DFT results

Within transition-state theory on r²SCAN+rVV10, a single Cu atom adsorbed on Al(111) at a biaxial strain of −3% (remark: not checked against measurements; the prefactor is assumed, and may be tenfold off) is found to have a rate per path of exchange with a surface atom (25 °C) of 1400 s⁻¹, a rate per path of exchange with a surface atom (100 °C) of 100000 s⁻¹, a rate per path of exchange with a surface atom (250 °C) of 1.3e+07 s⁻¹ and a rate per path of exchange with a surface atom (400 °C) of 1.9e+08 s⁻¹.

Within transition-state theory on r²SCAN+rVV10, a single W adatom on Cu(110) under 3% of biaxial compression (remark: not checked against measurements; the adatom is metastable, as it's lower once it enters or rearranges the surface; the adatom is partly embedded, or the surface buckles under it; the prefactor is assumed, and may be tenfold off; only a scale, as the barrier is under 3 kT) is found to have a rate per path of exchange with a surface atom (400 °C) of 5.7e+11 s⁻¹.

a Pt monomer on Mo(100) was studied in transition-state theory on PBEsol (remark: the same calculation in r2SCAN+rVV10 missed its lab check on barriers; a lower route may have been missed; probably depends on the cell's size; the prefactor is assumed, and may be tenfold off), where its rate per path of exchange with a surface atom (25 °C) equals 0.00065 s⁻¹, its rate per path of exchange with a surface atom (100 °C) equals 0.85 s⁻¹, its rate per path of exchange with a surface atom (250 °C) equals 3100 s⁻¹ and its rate per path of exchange with a surface atom (400 °C) equals 290000 s⁻¹.

a single Ta atom adsorbed on the Ti(0001) surface at a biaxial tensile strain of 3% was studied in transition-state theory on PBEsol (remark: not checked against measurements; functionals disagree on its spin; the prefactor is assumed, and may be tenfold off), where its rate per path of exchange with a surface atom (25 °C) equals 3.6e+07 s⁻¹, its rate per path of exchange with a surface atom (100 °C) equals 5.1e+08 s⁻¹, its rate per path of exchange with a surface atom (250 °C) equals 1.1e+10 s⁻¹ and its rate per path of exchange with a surface atom (400 °C) equals 6.7e+10 s⁻¹.